r2SCAN+U predicts that MoAlScO₆ (space group P312) has a formation energy of -2.84 eV atom⁻¹.
r2SCANh predicts that KSeO₂F (space group Cc) has a formation energy of -1.62 eV atom⁻¹.
vdW-DF3-opt2 gives TaSeS (space group P6₃mc) a formation energy of -0.98 eV atom⁻¹.
r²SCAN predicts that LaTcSi (space group P4/nmm) has a formation energy of -0.64 eV atom⁻¹.